Simulation summary

## (2×1) Si(001) with H termination everywhere else, loss peak (mostly the Ge-H stretch of GeH2 bonded to two Si) in the infrared difference spectrum (after less before, reacting groups only, field normal to the surface, 20 cm-1 line width) of the step Cl* + H* → HCl(g) (with one atom from each of two neighbouring top atoms that aren't dimerised (SiH-Cl and GeH-H); each site atom also has an outer H), 2.4 nm² cell
r2SCAN+rVV10 results
remark: not checked against measurements; this method's intensities are noisy on Si and Ge, and weak ones by twofold or more; the product may have lower forms
IR intensity loss per cell (equivalent single line of the same peak height): 1.7 km/mol